{"compound": "pristine Cu(100)", "system": "ordered monolayer of the sulfonic acid C4H10O3S (R-SO3H → RSO3* + ½ H2, R = butyl), 5.26 molecules/nm², 2 per cell", "method": "rev-vdW-DF2", "remark": "this kind of calculation missed its lab check; such changes were mostly too negative", "WF shift vs. uncoated substrate [eV]": -0.58}
{"compound": "Pb-doped InP (F-43m, 3.1×10²⁰ cm⁻³, 1.56% of In sites substituted)", "system": "ordered neutral dopants, r2SCAN+rVV10 lattice parameters of the pristine host, spin-orbit coupling neglected", "method": "TASK on r²SCAN geometries", "remark": "not checked against measurements", "computed mean energy of the minority-spin Pb s level in the gap (above the valence band edge) [eV]": 1.59, "computed bottom of the minority-spin Pb s level in the gap (above the valence band edge) [eV]": 1.51, "computed top of the minority-spin Pb s level in the gap (above the valence band edge) [eV]": 1.64, "filling of the minority-spin Pb s level in the gap [%]": 0.0, "share on Pb of the minority-spin Pb s level in the gap [%]": 28}
{"compound": "amorphous HfO2 surface with 6.7 OH groups per nm²", "system": "band of the O-H stretch of hydrogen-bonded OH bonded to two Hf (the higher in wavenumber of 2 such; one mode per cell) at the reacting site after the step O-H* + MoO2Cl2 → O-MoO2Cl* + HCl, cell covering 1.2 square nanometres", "method": "rev-vdW-DF2", "remark": "not checked against measurements; one small patch, and a learned potential made the glass; the product may have lower forms", "IR intensity per cell with the field normal to the surface [km/mol]": 44}
{"compound": "gaseous InEt(hmds)", "system": "name: (bis(trimethylsilyl)amido)(ethyl)indium", "method": "binary-encounter-Bethe (BEB) theory on G0W0 levels//ωB97X-D3(BJ)", "remark": "not checked against measurements", "Maxwellian EII rate coefficient at kT_e = 2 eV [m³/s]": 1.5e-15, "Maxwellian EII rate coefficient at kT_e = 3 eV [m³/s]": 1e-14, "Maxwellian EII rate coefficient at kT_e = 5 eV [m³/s]": 6e-14, "Maxwellian EII rate coefficient at kT_e = 10 eV [m³/s]": 2.9e-13}